When baddeleyite-type ScOF (+2% biaxial strain in (001), no Poisson relaxation) is calculated with GGA-PBEsol, the elastic strain energy is 9.610 meV per atom and the average in-plane normal stress (+ tensile, − compressive) is 6.659 GPa.
When Hg₃Be₅S₇Se (space group P3m1) is calculated with GGA-PBEsol, the enthalpy of formation is -0.59 eV per atom.
We ran PET-OMat-S (machine-learned potential) on Ag₂CdSiTe₄ (space group Ama2) and found that its Hill shear modulus is 7.77 GPa, its isotropic Young's modulus in the Voigt–Reuss–Hill (VRH) scheme is 21.65 GPa, its maximum phonon frequency at Γ (simulation cell) is 303.2 1/cm, its total-energy difference E − E(ordered I4̄2m) is 82.45 meV per atom, its isotropic Poisson ratio (VRH) is 0.392 and its polycrystalline P-wave velocity is 2.830 km s⁻¹.
We ran HSE06 hybrid DFT on ordered In₀.₈Ga₀.₂Sb (space group R3̄m) (3 GPa) and found that its near-Fermi-level density of states (DOS, window half-width ≈ 0.2 eV) is 0.484 states/eV per atom.
When Li₂MgSiS₄ (space group I4̄) (+2% biaxial strain in (001), no Poisson relaxation) is calculated with GGA-PBEsol (remark: doubtful: two programs disagree under PBEsol), the elastic strain energy is 3.943 meV per atom.
We ran GGA-PBEsol on ZrB (space group Pnma) and found that its Debye temperature derived from elastic moduli is 649.0 K.
When B2 VRu (space group Pm3̄m) (4 GPa) is calculated with HISS, the theoretical band gap is 0.00 eV. As measured, VRu (CsCl type, Pm-3m) at ambient pressure has a band gap of 0 eV (a metal, no gap).
When TiTa3Nb2Ru6 (space group P4mm) is calculated with GGA-PBEsol (remark: without LO-TO splitting), the maximum zone-center phonon frequency (no LO-TO splitting) is 284 1/cm.
We ran BEEF-vdW on MnPtAl (space group P63/mmc) and found that its near-Fermi-level density of states (DOS, window half-width ≈ 0.2 eV) is 0.577 states/eV per atom, its spin polarization around the Fermi energy is -34.26 %, its Hill shear modulus is 44.88 GPa, its isotropic Young's modulus in the Voigt–Reuss–Hill (VRH) scheme is 119.0 GPa, its c11 is 243.7 GPa and its c12 is 124.0 GPa.
When CrPd2Rh (space group P4/mmm) is calculated with GGA-PBEsol, the mean atomic volume is 13.7 Å³ per atom.
When HfTa₂VO₈ (space group C222) (12 GPa) is calculated with MACE-MPA-0 (machine-learned potential), the mean atomic volume is 12.4 Å³ per atom.
When SbAlF₆ (space group R3̄) is calculated with GW (G0W0 from HSE06), the theoretical direct gap E_g,dir is 8.063 eV.
When BaLiSi (space group P6₃/mmc) (keeping the BaZnSi lattice) is calculated with DFT-LDA, the theoretical band gap is 0.00 eV.
When HfMo3N4 (space group C2/m) (-1% uniaxial strain along [001]) is calculated with r2SCAN meta-GGA, the a is 12.40 angstrom, the b-axis length is 2.945 angstrom, the c lattice constant is 4.957 angstrom, the calculated density is 10.41 g/cm³, the mean distance to the closest neighbouring atom is 2.170 angstrom and the d_min(Hf–first shell) is 2.217 angstrom.
We ran EAM (force field) on MgTiFe₄ (space group F4̄3m) (+1% strain applied along the [111] axis) and found that its mean atomic volume is 14.1 Å³ per atom.
We ran mBEEF on V₂Au (space group C2/m) and found that its near-Fermi-level density of states (DOS, window half-width ≈ 0.2 eV) is 0.994 states/eV per atom.
We ran r2SCAN meta-GGA on BiPb2TaO6 (space group I4/m) (remark: without LO-TO splitting) and found that its maximum zone-center phonon frequency (no LO-TO splitting) is 777 1/cm.
We ran r2SCAN meta-GGA on V₂MnGa (space group Ama2) and found that its enthalpy of formation is -0.17 eV per atom.
We ran GGA-PBEsol on B₆As₅Sb (space group Cm) (biaxially strained by -2% in the (001) plane) and found that its theoretical band gap is 0.51 eV.
We ran PET-OMAD-S (machine-learned potential) on TaNb2MoAs4 (space group Pmm2) and found that its mean atomic volume is 16.8 Å³ per atom.
We ran HSE06+D3(BJ) on C₁₃H₆F₄O₄Te (space group P2₁2₁2₁) and found that its theoretical direct gap E_g,dir is 3.296 eV.
We ran r2SCAN meta-GGA on Mn₃FePt₄ (space group P4/mmm) (remark: not the ground state; without LO-TO splitting) and found that its maximum zone-center phonon frequency (no LO-TO splitting) is 261 1/cm.
When MgScSn₆ (space group P4/mmm) is calculated with SOGGA11, the enthalpy of formation is -0.35 eV per atom.
When Pt₇Pb (space group Fm3̄m) (+2% biaxial strain in (110), no Poisson relaxation) is calculated with SevenNet-0 (machine-learned potential), the elastic strain energy is 14.20 meV per atom and the average in-plane normal stress (+ tensile, − compressive) is 6.722 GPa.